Calculated properties

crystal, functional, remark, energy of substitutional Al relative to the lowest-energy Al configuration there [eV], excess energy of the Al_Mo–V_Mo defect complex over the most favorable Al state there [eV], "ΔE_int for Al (interstitial or interstitialcy, relative to the most stable Al state there) [eV]"
Al diffusion along the Σ17 (530)[001] symmetric tilt grain boundary in bcc Mo, RPBE, the same calculation in r2SCAN missed its lab check, 0.00, 1.19, 1.02